Computed values

At the r²SCAN level, PaRb$_6$O$_6$ [R$\bar{3}$] shows an electrons per atom (filled shells, O 2p) of 5.0 and a band centre from the Fermi level (filled shells, O 2p) of -1.21 eV.

At the r2SCAN+rVV10 level, UPm$_2$Sr$_3$P$_6$ [C2/m] shows an electrons per atom (filled shells, Pm 5d) of 2.0, an electrons per atom (filled shells, U 6d) of 3.0, an electrons per atom (filled shells, U 5f) of 2.7, a band centre from the valence band top (filled shells, U 5f) of -0.65 eV, an electrons per atom (filled shells, P 3p) of 4.1 and a band centre from the valence band top (filled shells, P 3p) of -1.31 eV.

According to r²SCAN, Ba2Au3Ga4Sb [P-4m2] has an electrons per atom (filled shells, Ba 5p) of 6.0, a band centre from the Fermi level (filled shells, Ba 5p) of -13.62 eV, an electrons per atom (filled shells, Au 5d) of 9.6, a band centre from the Fermi level (filled shells, Au 5d) of -4.86 eV, an electrons per atom (filled shells, Ga 4s) of 1.5 and a band centre from the Fermi level (filled shells, Ga 4s) of -5.99 eV.

According to r2SCAN+rVV10, PaCs$_3$Cl$_7$ [Cm] has an electrons per atom (filled shells, Cs 5p) of 6.0, a band centre from the valence band top (filled shells, Cs 5p) of -8.68 eV, an electrons per atom (filled shells, Pa 6d) of 2.1, an electrons per atom (filled shells, Pa 5f) of 1.8, a band centre from the valence band top (filled shells, Pa 5f) of -1.55 eV and an electrons per atom (filled shells, Cl 3p) of 5.5.

At the r2SCAN+rVV10 level, C$_{13}$H$_{14}$N$_2$O$_6$ [P1] shows an electrons per atom (filled shells, N 2p) of 3.2 and a band centre from the valence band top (filled shells, N 2p) of -6.17 eV.

At the r²SCAN level, Ba3Au2Sn3 [Cmcm] shows an electrons per atom (filled shells, Ba 5p) of 6.0, a band centre from the Fermi level (filled shells, Ba 5p) of -13.77 eV, an electrons per atom (filled shells, Au 5d) of 9.7, a band centre from the Fermi level (filled shells, Au 5d) of -4.42 eV, an electrons per atom (filled shells, Sn 5s) of 1.7 and a band centre from the Fermi level (filled shells, Sn 5s) of -6.96 eV.

According to r²SCAN, Nb$_6$Ta$_5$Ti [Immm] has an electrons per atom (filled shells, Ti 3d) of 2.7, a band centre from the Fermi level (filled shells, Ti 3d) of -1.17 eV, an electrons per atom (filled shells, Ta 5d) of 4.0, a band centre from the Fermi level (filled shells, Ta 5d) of -1.63 eV, an electrons per atom (filled shells, Nb 4d) of 4.3 and a band centre from the Fermi level (filled shells, Nb 4d) of -1.68 eV.

According to r²SCAN, Fe$_2$CaGe$_3$ [Cmcm] has an electrons per atom (filled shells, Fe 3d) of 6.9, a band centre from the Fermi level (filled shells, Fe 3d) of -2.63 eV, an electrons per atom (filled shells, Ge 4s) of 1.5, a band centre from the Fermi level (filled shells, Ge 4s) of -9.39 eV, an electrons per atom (filled shells, Ge 4p) of 3.1 and a band centre from the Fermi level (filled shells, Ge 4p) of -3.95 eV.

At the r²SCAN level, In$_3$Ba$_2$Ge$_2$ [C2/m] shows an electrons per atom (filled shells, Ge 4s) of 1.5, a band centre from the Fermi level (filled shells, Ge 4s) of -8.09 eV, an electrons per atom (filled shells, Ge 4p) of 3.2 and a band centre from the Fermi level (filled shells, Ge 4p) of -2.33 eV.

According to r²SCAN, ScCuSrSe$_3$ [P2$_1$/m] has an electrons per atom (filled shells, Cu 3d) of 9.8, a band centre from the valence band top (filled shells, Cu 3d) of -2.21 eV, an electrons per atom (filled shells, Sc 3d) of 1.6, an electrons per atom (filled shells, Se 4p) of 5.0 and a band centre from the valence band top (filled shells, Se 4p) of -3.16 eV.

According to r²SCAN, Ti4NbIr3 [Pmmm] has an electrons per atom (filled shells, Ti 3d) of 2.8, a band centre from the Fermi level (filled shells, Ti 3d) of -2.58 eV, an electrons per atom (filled shells, Nb 4d) of 4.6, a band centre from the Fermi level (filled shells, Nb 4d) of -1.76 eV, an electrons per atom (filled shells, Ir 5d) of 8.0 and a band centre from the Fermi level (filled shells, Ir 5d) of -3.83 eV.

According to r²SCAN, InPtAu$_2$ [P4/mmm] has an electrons per atom (filled shells, Au 5d) of 9.7, a band centre from the Fermi level (filled shells, Au 5d) of -5.00 eV, an electrons per atom (filled shells, Pt 5d) of 9.2, a band centre from the Fermi level (filled shells, Pt 5d) of -3.21 eV, an electrons per atom (filled shells, In 5s) of 1.3 and a band centre from the Fermi level (filled shells, In 5s) of -6.64 eV.

According to r²SCAN, Cu$_2$La$_2$O$_2$TeS [P4mm] has an electrons per atom (filled shells, S 3p) of 4.9 and a band centre from the valence band top (filled shells, S 3p) of -4.18 eV.

According to r2SCAN+rVV10, C11H14N4O5 [P-1] has an electrons per atom (filled shells, C 2p) of 2.5, a band centre from the valence band top (filled shells, C 2p) of -5.44 eV, an electrons per atom (filled shells, H 1s) of 0.6, a band centre from the valence band top (filled shells, H 1s) of -5.63 eV, an electrons per atom (filled shells, O 2p) of 4.7 and a band centre from the valence band top (filled shells, O 2p) of -3.11 eV.

According to r²SCAN, PbPuAs$_2$O$_8$ [C2/m] has an electrons per atom (filled shells, Pb 6s) of 1.9, a band centre from the valence band top (filled shells, Pb 6s) of -5.59 eV, an electrons per atom (filled shells, Pb 6p) of 0.7, a band centre from the valence band top (filled shells, Pb 6p) of -3.62 eV, an electrons per atom (filled shells, Pu 6d) of 1.3 and a band centre from the valence band top (filled shells, Pu 6d) of -4.28 eV.

At the r²SCAN level, HfCu$_2$Ca$_2$S$_5$ [C2/m] shows an electrons per atom (filled shells, Cu 3d) of 9.7, a band centre from the valence band top (filled shells, Cu 3d) of -2.25 eV, an electrons per atom (filled shells, Hf 5d) of 2.7, an electrons per atom (filled shells, S 3p) of 5.0 and a band centre from the valence band top (filled shells, S 3p) of -3.63 eV.